AuMgBi in No. 12, lattice fixed to that of AgMgBi
functional: GGA-PBEsol
remark: without LO-TO splitting
highest-frequency Γ mode without LO–TO splitting: 239 cm⁻¹

SnSiC in No. 164, uniaxially strained by +1.5% along [1-100]
functional: HSE
V/N: 18 Å³ per atom